Simulation summary

1. interstitial O at the asymmetric 52.2° grain boundary (3 -4 0)/(2 -11 10) (Σ75) in CsCl-type RuAl, site ranked 90 of 127 from the most stable by a learned potential, 0.75 solute atoms per nm²: DFT-r2SCAN (remark: not checked against measurements) energy of segregation from the most favourable site in bulk RuAl (negative if exothermic) 0.15 eV